amorphous In-Ga oxide (In:Ga = 1:5), O atom (neighbours Ga at 1.83 Å (which has 4 O), Ga at 1.84 Å (5 O), Ga at 2.02 Å (5 O)), defect-free, quenched sample 4, 1 eV broadening, energy scale calibrated to ZnO's measured peak by r2SCAN with a full core hole (remark: not checked against measurements; a learned potential made the glass) => oxygen K-edge photoabsorption cross section at peak 1 of 3 0.89 Mb, X-ray absorption cross-section σ at the 2nd of 3 O K-edge peaks 0.97 Mb, O K-edge XANES peak cross-section (peak 3 of 3) 0.40 Mb
an intermediate of the gas-phase ligand exchange Ta((CH3)3CN)(N(CH3)2)3 + AlH(CH3)2 → TaH((CH3)3CN)(N(CH3)2)2 + Al(N(CH3)2)(CH3)2, singlet, with both the old and the new bonds by ωB97X-D3(BJ) => molar entropy at 298 K and 1 bar referenced to the isolated reactants -205.4 J/(mol K), sum of Hirshfeld charges on the atoms of the first reactant 0.16 e
Nb3Al (Pm-3n), isolated [111] nanowire with a diameter of 0.45 nm, made, wire stoichiometry Al2Nb6, 8 atoms in the 1D unit cell by PBEsol on rescaled r2SCAN geometries (remark: partly reconstructed from the ideal cut; functionals differ widely on its moments) => largest local magnetic moment on any atom 0.63 Bohr magnetons, minimum atomic magnetic moment m_min (negative when opposite to the largest moment) -0.17 Bohr magnetons, summed site magnetic moments Σm_i per 8-atom cell 0.65 Bohr magnetons
RuCp2 adsorbed on bare tetragonal SrTiO3(001), SrO-ended, coverage 0.83 × 10¹⁴ cm⁻², molecular state by rev-vdW-DF2//r2SCAN+rVV10 (remark: not checked against measurements; the real surface's reconstruction is left out) => E_ads (negative for stable adsorption) -0.86 eV
beta-Si3N4 (P63/m), Al on Si's site next to Si on N's site, on the N site with 3 Si neighbours at a mean 1.73 Å, net spin 1 μB at charge +1 and 0 μB at charge 0 by DD-r2SCAN + one-dimensional multiphonon theory with HSE06 coupling (remark: one charge is never the lowest (negative U); the pair isn't bound at some charges; such values missed their lab check badly, and real capture can be far faster) => σp(T = 300 K) for direct multiphonon capture of a hole at a defect of charge 0 4e-21 cm²
α-Al2O3 (R-3c), Co on Al's site, net spin 1 μB at charge +1 and 0 μB at charge 0 by HISS (remark: this method missed its lab check) => charge-state transition level (0/+1) referenced to the VBM 1.31 eV, charge-state transition level (0/+1) under the CBM 8.13 eV
Co2Si (Pnma), cobalt atoms randomly occupying silicon lattice sites, defect concentration 36% on the Si sublattice, 12.0 per 100 sites overall, FM starting configuration, frozen lattice, orientationally averaged by PBEsol + Kubo-Greenwood (remark: may be somewhat high, as the method gives the perfect crystal a resistivity too; unreliable and perhaps mostly an artifact, as the method gives even the perfect crystal a sizable resistivity; the host has few or slow carriers, so it may be off severalfold; functionals differ widely on it; any ferromagnetism of this host is weak, and may not be real) => residual electrical resistivity of the up-spin subband alone (initial moments taken as spin up) 100 μΩ cm, spin-down residual resistivity (spin antiparallel to the initial moments) 360 μΩ cm
initially bare monoclinic WO3(001), after adsorbing 3.7 HCl per nm², 1.08 nm² cell by rev-vdW-DF2//r2SCAN+rVV10 => ΔV_vac relative to the unmodified surface, referenced to the bulk-like potential in the slab interior 0.41 eV